DFT results

- YSc2N3 (Pmmn), (100) surface, 8.1 Å film: DFT-HSE06 E_vac − E_CBM 2.44 eV
- ordered CaS₀.₈Se₀.₂ (110) surface (C2/m), 7.6 Å thick layer: DFT (LDA) E_vac − E_CBM 2.74 eV
- SnMgAt₄ (C2/m), ultrathin sheet, 1 monolayer: DFT (LDA) E_vac − E_CBM 3.69 eV
- CuLuO₂ (11-20) surface (R-3m), 5.1 Å thick layer: DFT-r2SCAN E_vac − E_CBM 2.00 eV
- Mg₃SSe₂ (010) surface (Immm), 10.7 Å thick layer: r2SCAN+D4 E_vac − E_CBM 2.69 eV
- Ca2RuH6 (Fm-3m), (111) surface, 4.1 Å film: HSE12s E_vac − E_CBM 0.83 eV
- Li₂S (11-20) surface (P6₃/mmc), 7.8 Å thick layer: DFT-r2SCAN E_vac − E_CBM 1.36 eV
- Pb₂CsF₅ (100) surface (I4/mmm), 9.4 Å thick layer: DFT-r2SCAN (remark: doubtful: the cells may differ in a second way, such as a distortion that only some of them made, so their differences needn't come from the stated change) E_vac − E_CBM 1.00 eV
- MnBaP₂Se₈ (10-10) surface (P-3), 10.5 Å thick layer: HISS E_vac − E_CBM 5.76 eV
- AgRbF₂ (10-10) surface (R-3m), 11.8 Å thick layer: HSEsol+SOC E_vac − E_CBM 2.68 eV
- InSbSe3 (P3m1), sheet, 3 layers: r2SCAN+D3(BJ) (remark: doubtful) E_vac − E_CBM 4.32 eV
- PtS₂ (R-3m), ultrathin sheet, 1 monolayer: HSEsol E_vac − E_CBM 4.32 eV
- PbO₂ (001) surface (Pnma), 14.1 Å thick layer: BEEF-vdW (remark: doubtful: the cells may differ in a second way, such as a distortion that only some of them made, so their differences needn't come from the stated change) E_vac − E_CBM 8.00 eV
- ilmenite-type ZnGeO₃ (10-11) surface (R-3), 8.2 Å thick layer: HSEsol E_vac − E_CBM 4.79 eV
- ordered CdS₀.₅Te₀.₅ (100) surface (Pmn2₁), 6.5 Å thick layer: DFT-PBEsol E_vac − E_CBM 3.92 eV
- HfP₂O₆F₂ (P-3m1), ultrathin sheet, 1 monolayer: HSE06+D3 E_vac − E_CBM 2.42 eV